Computed values

Calculations on stannite CZGeSe [I4̄2m] with r²SCANh yield a calculated energy separation between the highest filled and lowest empty states of 0.777 eV. Calculations on calcium-site silver in pyrochlore calcium pyroniobate (sublattice concentration 1/8) with GW (G₀W₀@HSE06) yield a calculated energy separation between the highest filled and lowest empty states of 2.560 eV. Calculations on tetragonal AgCuAsO₄ [I4̄] with DFT-PBEsol (remark: doubtful: the moment doesn't fit the electron count, so bands are partly filled on this k-mesh) yield a calculated energy separation between the highest filled and lowest empty states of 0.000 eV. Calculations on neutral germanium on the cadmium site in chalcopyrite cadmium germanium diarsenide (supercell of 32 atoms) with DFT-PBEsol yield a calculated energy separation between the highest filled and lowest empty states of 0.000 eV. With HSE12s, we obtain for a neutral cadmium interstitial in monoclinic Cd₂HgTe₃ [C2] (supercell of 24 atoms) a calculated energy separation between the highest filled and lowest empty states of 0.188 eV. With revTPSS, we obtain for neutral arsenic on the indium site (site 1 of 6) in orthorhombic In₈P₇As [Amm2] (supercell of 32 atoms) a calculated energy separation between the highest filled and lowest empty states of 0.057 eV. Calculations on lead-site gold (site 3 of 3) in trigonal Pb₃Hf₂SnO₉ [P3m1] (sublattice concentration 1/9) with DFT-HSE06 yield a calculated energy separation between the highest filled and lowest empty states of 2.102 eV, a net spin magnetisation per cell of 1 Bohr magnetons and a maximum atom-resolved spin moment of 0.417 Bohr magnetons. With DFT-HSE06, we obtain for cubic Fe₃Sn₇ [Im3̄m] a calculated energy separation between the highest filled and lowest empty states of 0.115 eV. With DFT-HSE06, we obtain for nitrogen-site arsenic (site 1 of 4) in tetragonal In₄Ga₃N₇ [I4̄m2] (14.3% As doping) a calculated energy separation between the highest filled and lowest empty states of 0.000 eV. Calculations on tantalum-site titanium in tetragonal tantalum monoarsenide (TaAs) [I4₁md] (sublattice concentration 1/18) with DFT-HSE06 yield a calculated energy separation between the highest filled and lowest empty states of 0.000 eV. With DD-PBE0, we obtain for cadmium-site molybdenum in chalcopyrite cadmium silicon diarsenide (25% Mo doping) a calculated energy separation between the highest filled and lowest empty states of 0.000 eV. With DFT-HSE06, we obtain for a neutral germanium vacancy (site 7 of 11) in orthorhombic SnGe₁₅ [Amm2] (supercell of 32 atoms) a calculated energy separation between the highest filled and lowest empty states of 0.000 eV.